Calculated properties

When an O vacancy near the interface of monoclinic HfO2(001) on amorphous SiO2 (at a depth of 2.5 Å in monoclinic HfO2 from interface 1) is calculated with DFT-HSE06 (remark: one site in one model; shallow levels aren't counted), the preferred charge state with EF at the top of the valence band of monoclinic HfO2 is 2 e and the most stable charge state with the Fermi level at the conduction-band minimum of monoclinic HfO2 is -2 e.